Simulation summary

Compound & Symmetry & Theory & Result \\
\hline
TlMnFe2Br8 & Cm & HSE & magnitude of the largest Mn magnetic moment within atomic spheres 4.47 μB; magnitude of the largest Fe magnetic moment within atomic spheres 3.90 μB; magnitude of the largest Br magnetic moment within atomic spheres 0.16 μB \\
MnSe$_{2}$O$_{5}$ & No. 15 & HSE & magnitude of the largest Mn magnetic moment within atomic spheres 4.27 μB \\
NiCr(PO$_{4}$)$_{2}$ & No. 11 & HSE & magnitude of the largest Cr magnetic moment within atomic spheres 1.75 μB; magnitude of the largest Ni magnetic moment within atomic spheres 1.72 μB \\
Ta$_{2}$VF$_{12}$ & No. 2 & HSE & magnitude of the largest V magnetic moment within atomic spheres 2.27 μB \\